güggenite (MgCu2O3), Li_Cu center, 1 out of 16; GGA-PBEsol; density of states within about 0.4 eV of the Fermi energy: 0.338 states/eV per atom
BaMg2Au [R3m]; r²SCAN; unit cell dimension a: 4.830 Å; lattice parameter c: 18.00 Å; calculated density: 5.246 g/cm³; avg. NN distance rNN: 2.962 Å; shortest interatomic distance: 2.789 Å
matlockite-type TbOCl, (100) surface plane, 3.9 Å thick; N12-SX; valence band maximum below the vacuum level: 7.21 eV
CaMgLa2 [P4/mmm], Sr_Ca center, 1 out of 8; HSE06; density of states within about 0.4 eV of the Fermi energy: 0.839 states/eV per atom
ordered Mg0.5Hg0.5S [Pmc21]; PBEsol+D3; computed band gap Eg: 1.10 eV
V5S4 [I4/m]; HSE06; density of states within about 0.4 eV of the Fermi energy: 0.408 states/eV per atom
BaMnS2O8 [P321], V_O× center (3-fold site), 36-atom cell, μi = μi(pure element); GGA-PBEsol (remark: doubtful: the cells may differ in a second way, such as a distortion that only some of them made, so their differences needn't come from the stated change); defect formation enthalpy ΔHf: 2.73 eV
AlB2-type TiB2 [P6/mmm], (10-11) surface, 10.1 Å film; GGA-PBEsol; workfunction: 4.60 eV [measured: TiB2 (P6/mmm): work function 3.95 eV (Richardson constant 35 A/cm2/K2, thermionic emission)]
Ge2SnSiC6 [Cm]; MS2 (remark: doubtful: it includes the strain energy of another functional's geometry); E_form: 0.81 eV per atom
BaCaAsF [P4/nmm], (101) surface plane, 8.4 Å thick; r²SCAN (remark: doubtful: the cells may differ in a second way, such as a distortion that only some of them made, so their differences needn't come from the stated change); E_surf: 0.45 J/m^2
SrTa2O6 [P4/mmm], V_Ta× center, 36-atom cell, μi = μi(pure element); GGA-PBEsol; defect formation enthalpy ΔHf: 14.85 eV
Y4AsSe3 [Pm-3m], Y_i× center, supercell size: 32 atoms; r²SCAN; density of states within about 0.4 eV of the Fermi energy: 0.438 states/eV per atom